When a neutral Si vacancy in β-Y2Si2O7 (space group C2/m) (33-atom cell, from the pure elements) is calculated with revPBE (remark: doubtful: it includes the strain energy of another functional's geometry), the E<sub>f</sub> is 14.34 eV.
We ran r²SCAN on a neutral P-on-Fe antisite in marcasite-type FeP<sub>2</sub> (space group Pnnm) (24-atom supercell, P-rich conditions) and found that its E<sub>f</sub> is 2.49 eV.
We ran LDA on a neutral missing Zr atom in anatase-type ZrO<sub>2</sub> (30-atom supercell, Zr-rich conditions) (remark: doubtful: it includes the strain energy of another functional's geometry) and found that its E<sub>f</sub> is 18.82 eV.
When a neutral N-on-C antisite in TiNbCN (space group P4/mmm) (32-atom cell, chemical potentials of the pure elements) is calculated with PBEsol (remark: doubtful), the E<sub>f</sub> is -1.48 eV.
We ran rSCAN on a neutral Te-on-Se antisite (site 1 of 2) in Zn<sub>5</sub>Se<sub>2</sub>Te<sub>3</sub> (space group Cm) (30-atom cell, chemical potentials of the pure elements) (remark: doubtful: it includes the strain energy of another functional's geometry) and found that its E<sub>f</sub> is 0.55 eV.
We ran r²SCAN on a neutral missing Si atom in B27 TiSi (32-atom supercell, Si-rich conditions) and found that its E<sub>f</sub> is 2.88 eV.
We ran LDA on a neutral missing S atom in Ga<sub>4</sub>Te<sub>2</sub>SeS (space group P3m1) (32-atom cell, chemical potentials of the pure elements) (remark: doubtful: it includes the strain energy of another functional's geometry) and found that its E<sub>f</sub> is 3.43 eV.
We ran r²SCAN on a neutral missing Ti atom (site 1 of 3) in ZrTiN<sub>2</sub> (space group Amm2) (24-atom cell, chemical potentials of the pure elements) and found that its E<sub>f</sub> is 2.43 eV.
We ran r²SCAN+D3(BJ) on a neutral missing Ga atom in zinc-blende GaP (32-atom supercell, Ga-rich conditions) and found that its E<sub>f</sub> is 4.88 eV.
We ran r²SCAN on a neutral missing O atom (site 2 of 2) in YIn<sub>2</sub>AlO<sub>6</sub> (space group R3) (40-atom cell, chemical potentials of the pure elements) and found that its E<sub>f</sub> is 4.95 eV.
We ran PBEsol on the neutral aluminum self-interstitial in InBAlAs3 (space group Imm2) (30-atom simulation cell, with respect to the elemental phases) and found that its E<sub>f</sub> is 1.49 eV.
When a neutral In-on-N antisite in B1 InN (32-atom supercell, In-rich conditions) is calculated with PBEsol, the E<sub>f</sub> is 7.17 eV.
When a neutral C vacancy (next to 4 Ge) in GeSiC2 (space group P3m1) (32-atom cell, from the pure elements) is calculated with PBEsol, the E<sub>f</sub> is 1.81 eV.
We ran r²SCAN on a neutral missing S atom in Ba<sub>2</sub>Li<sub>2</sub>CS (space group P-6m2) (24-atom cell, chemical potentials of the pure elements) and found that its E<sub>f</sub> is 5.18 eV.
When a neutral missing Se atom (next to 1 Mo and 2 W) in WMo<sub>3</sub>Se<sub>4</sub>Te<sub>4</sub> (space group Imm2) (24-atom cell, chemical potentials of the pure elements) is calculated with r²SCAN+rVV10 (remark: doubtful: it includes the strain energy of another functional's geometry), the E<sub>f</sub> is 3.58 eV.
When a neutral Cu vacancy in Cu3VSe4 (space group P-43m) (32-atom cell, from the pure elements) is calculated with PBEsol, the E<sub>f</sub> is 1.07 eV.